DFT results

According to HSE06, MgScPtAg intermetallic (F-43m) has a density of states within about 0.2 eV of the Fermi level of 0.465 states/eV per atom and a mean Fermi velocity of 7.493 10⁵ m/s.
According to PBEsol, Ca2ZnNi2 intermetallic (Immm) (+1.6% biaxial strain in the (100) plane) has a density of states within about 0.2 eV of the Fermi level of 0.517 states/eV per atom, an energy relative to the unstrained cell of 2.477 meV/atom and a mean in-plane stress, positive in tension of 1.317 GPa.
At the TM level, SrAg intermetallic (Pm-3m) shows a density of states within about 0.2 eV of the Fermi level of 0.809 states/eV per atom and a mean Fermi velocity of 5.998 10⁵ m/s.
According to TM, Cu3InSb2 (I4/mmm) has a density of states within about 0.2 eV of the Fermi level of 0.385 states/eV per atom.
According to rMS-RPBEl, Ta3In intermetallic (P4/mmm) (+0.8% uniaxial strain along [001]) has a density of states within about 0.2 eV of the Fermi level of 0.534 states/eV per atom, a mean Fermi velocity of 3.845 10⁵ m/s, an energy relative to the unstrained cell of 0.433 meV/atom and a uniaxial stress, positive in tension of 1.100 GPa.
According to PBEsol, SrTiPt2Ga intermetallic (I-4m2) has a density of states within about 0.2 eV of the Fermi level of 0.998 states/eV per atom.
According to r²SCAN, Nb7Mo (P4/mmm) has a density of states within about 0.2 eV of the Fermi level of 1.285 states/eV per atom.
At the r²SCAN level, Ag4 Ba1 Ge2 Si2 Sr1 (Amm2) (+4.5% biaxial strain in the (001) plane, other dimensions held) shows a density of states within about 0.2 eV of the Fermi level of 0.353 states/eV per atom, an energy relative to the unstrained cell of 36.66 meV/atom and a mean in-plane stress, positive in tension of 5.377 GPa.
At the rSCAN level, TiMoWAl (P4mm) shows a density of states within about 0.2 eV of the Fermi level of 0.506 states/eV per atom and a mean Fermi velocity of 3.071 10⁵ m/s.
At the HSE06 level, IrCu8 intermetallic (I4/mmm) shows a density of states within about 0.2 eV of the Fermi level of 0.284 states/eV per atom.
According to SG4, Pd2AuAl (P4/mmm) has a density of states within about 0.2 eV of the Fermi level of 0.302 states/eV per atom, a mean Fermi velocity of 8.000 10⁵ m/s, a shear modulus (Hill average) of 54.42 GPa, a Young's modulus (Hill average) of 148.3 GPa, an elastic constant C11 of 235.4 GPa and an elastic constant C12 of 138.0 GPa.
According to rev-vdW-DF2, Mo2GaC (R3m) has a density of states within about 0.2 eV of the Fermi level of 0.536 states/eV per atom and a mean Fermi velocity of 4.461 10⁵ m/s.
According to HISS, Ta3Ga intermetallic (P4/mmm) has a density of states within about 0.2 eV of the Fermi level of 0.430 states/eV per atom.
According to BEEF-vdW, Hf2CAs (P63/mmc) has a density of states within about 0.2 eV of the Fermi level of 0.540 states/eV per atom.
According to LDA, Ir2PdCd3 (Cmmm) has a density of states within about 0.2 eV of the Fermi level of 0.570 states/eV per atom.
At the PBEsol level, Cu2Al intermetallic (I4/mmm) shows a density of states within about 0.2 eV of the Fermi level of 0.248 states/eV per atom and a mean Fermi velocity of 9.913 10⁵ m/s.